Calculated properties

| Formula | Space group | Case | Functional | Remark | Result |
|---|---|---|---|---|---|
| Cr3Ir | Pm-3n | no spin | DFT-r2SCAN | - | density 11.80 g/cm³; cohesive energy 4.25 eV/atom; states at Fermi level 1.293 per eV per atom |
| Hf$_{2}$GaGe(111) slab | No. 11 | - | DFT-r2SCAN | - | work function 4.41 eV |
| Mo$_{2}$CuP(001) slab | No. 12 | slab: large | learned potential, on a structure that it relaxed and DFT didn't | - | adsorption energy of N by a learned potential, on a structure that it relaxed and DFT didn't -1.67 eV; adsorption energy of O by a learned potential, on a structure that it relaxed and DFT didn't -1.22 eV; adsorption energy of N less that of O by a learned potential, on a structure that it relaxed and DFT didn't -0.447 eV |
| Y$_{2}$Ti$_{3}$O$_{9}$ | No. 62 | - | DFT-r2SCAN | - | formation energy -3.53 eV per atom |
| Cd$_{5}$SeS$_{4}$ | No. 160 | Ag substituting for Cd | r2SCAN+rVV10, against HSE06's band edges | - | defect's acceptor level, above the valence-band top 0.87 eV; defect's deepest level, from the nearer band edge 0.85 eV |
| Sr$_{16}$Ni$_{15}$RhO$_{48}$ | No. 8 | - | r2SCAN+U | the magnetic order is undecided | net magnetic moment 0.01 μB per atom |
| cubic SZO | - | - | DFT-HSE06 | - | theoretical least direct gap 5.27 eV |
| Ca$_{3}$AlN$_{3}$(100) slab | No. 14 | - | DFT-r2SCAN | - | surface energy 1.03 J/m² |
| PbTb2Te4 | Pnma | (001) surface | r2SCAN+rVV10 | - | surface energy 0.49 J/m² |
| Nd$_{5}$Ge$_{3}$C(10-11) slab | No. 193 | - | DFT-r2SCAN | perhaps lowered by a distortion | surface energy 0.99 J/m² |
| SrTi(PO$_{4}$)$_{2}$ | No. 15 | - | r2SCAN+rVV10 | - | shear modulus 51 GPa; Young's modulus 127 GPa |
| CaSn$_{2}$O$_{3}$ | No. 54 | - | DD-r2SCANH with spin-orbit coupling | - | excess of the least direct gap over the band gap by DD-r2SCANH 0.37 eV |